Calculations on AgBrCl (Cm) with r2SCAN+D3(BJ) yield a lattice constant a of 7.333 Å, a lattice constant b of 3.650 Å, a lattice constant c of 6.738 Å, a density of 4.822 g/cm³, a mean distance to the nearest neighbour of 2.514 Å and a β of the conventional cell of 121.5 °.